DFT results

Calculations on ScTi2N3 (scandium titanium nitride) (Immm) with DFT (PBEsol) yield a formation energy per atom of -1.97 eV/atom.